According to DFT-PBEsol, randomly placed F atoms on Si sites in TiSi2 (Fddd) (11.9 per 100 lattice sites, or 18% of the Si sites) (remark: the lattice partly rebuilt itself on relaxing) has a root mean square deviation (RMSD) of atomic positions from the lattice sites of 0.40 Å and a largest principal strain against the perfect crystal at equal volume, in any cell, uncertain by up to 2 points of 1.7 %. According to DFT-PBEsol, the band of the bend of OH bonded to Si (mixed with the Si-O stretch of OH bonded to Si; one mode per cell) at the reacting site before the step O-HfCl3* + MeOH → O-HfCl2(OMe)* + HCl (earlier: HfCl4 binds at O-H and loses Cl as HCl) on α-cristobalite SiO2(101) slab bearing 4.9 single silanols (≡Si-OH) per square nanometer of surface (1.6 nm² cell) (remark: such values missed their lab check in r2SCAN+rVV10) has a harmonic frequency ω of 908 cm^-1.